DFT results

With r2SCAN+rVV10, we obtain for monoclinic NbMnTlTe3 (P21/m) a formation energy from the elements of -0.5 eV atom⁻¹. Calculations on cubic ZnAuPtZr (F-43m) with r2SCAN yield a formation energy from the elements of -0.7 eV atom⁻¹. Calculations on rhombohedral GaIn2TlCl6 (R3) with r2SCAN+rVV10 yield a formation energy from the elements of -1.1 eV atom⁻¹. With r2SCAN, we obtain for orthorhombic Y3S4 (Cmmm) a formation energy from the elements of -2.4 eV atom⁻¹.